Within r2SCAN meta-GGA, Be3P2 (beryllium phosphide) (#113) is found to have a total magnetic moment per atom of 0.00 μB per atom.